Calculated properties

DFT-r2SCAN run on Pt6ZnSb in Fm-3m, neutral Zn vacancy, 32-atom cell, from the pure elements (remark: doubtful) finished: E_form = 1.94 eV